First-principles data

| crystal | space group | theory | result |
|---|---|---|---|
| BaLa2Te4 | Pnma | r2SCAN+rVV10 | 5p orbital population per Ba atom (occupied states) 6.0; Ba 5p-band center vs. VBM (occupied states) -13.18 eV; 5d orbital population per La atom (occupied states) 1.9; 4f orbital population per La atom (occupied states) 0.2; La 4f-band center vs. VBM (occupied states) -1.14 eV; 5s orbital population per Te atom (occupied states) 1.7 |
| CaPdIn2 | Cmcm | r2SCAN meta-GGA | interband part of Im ε(ω) at a photon energy of 3 eV 12; interband part of Im ε(ω) at a photon energy of 5 eV 4.4 |
| (H₃O)VF₆ | P1̄ | r2SCAN+rVV10 | calculated E_gap 3.5 eV |
| Co₂CrV₃(PO₄)₆ | P1 | r2SCAN+U shifted to the HSE06 gap | calculated excess of the optical onset over the energy gap 0.01 eV; direct-transition absorption onset at α = 10 × 10⁴ cm⁻¹ 1.53 eV; absorption coefficient at 589 nm from direct transitions 1.3 per μm; ideal solar cell efficiency for a 0.5 μm thick absorber with direct absorption only 23.4 % |